Task: estimate the r2SCAN+D3(BJ) result for rhombohedral Sb.
Answer: electronic density of states near the Fermi level (within about 0.2 eV) 0.055 states/eV per atom

Task: estimate the DFT (PBE) result for the (10-10) surface of hexagonal B2Re in P6_3/mmc, #194 (7.5 Å film).
Answer: electronic density of states near the Fermi level (within about 0.2 eV) 0.301 states/eV per atom

Q: What does DFT (PBE) give for the (101) surface of intermetallic Zr2Ni in I4/mcm, #140 (10.0 Å film)?
A: The electronic density of states near the Fermi level (within about 0.2 eV) is 1.139 states/eV per atom.

Task: estimate the r2SCAN+SOC result for a two-dimensional structure of SnCuO2 (tin copper oxide) in P4mm, #99 (1 layer) (remark: doubtful).
Answer: electronic density of states near the Fermi level (within about 0.2 eV) 0.238 states/eV per atom

Task: estimate the DFT-LDA result for a two-dimensional structure of AsBrTa in R3m, #160 (3 layers).
Answer: electronic density of states near the Fermi level (within about 0.2 eV) 0.993 states/eV per atom

Task: estimate the DFT-LDA result for the (010) surface of intermetallic TiTaNbMo3 in Cmm2, #35 (9.1 Å film).
Answer: electronic density of states near the Fermi level (within about 0.2 eV) 1.032 states/eV per atom

Task: estimate the PW91 result for B31 NiSi.
Answer: electronic density of states near the Fermi level (within about 0.2 eV) 0.286 states/eV per atom

Task: estimate the DFT (PBEsol) result for GeMoSi in I4mm, #107.
Answer: electronic density of states near the Fermi level (within about 0.2 eV) 0.126 states/eV per atom, shear modulus (VRH average) 167.6 GPa, E_Hill 392.5 GPa, elastic stiffness coefficient c11 378.1 GPa, elastic stiffness coefficient c12 113.7 GPa and elastic stiffness coefficient c13 93.66 GPa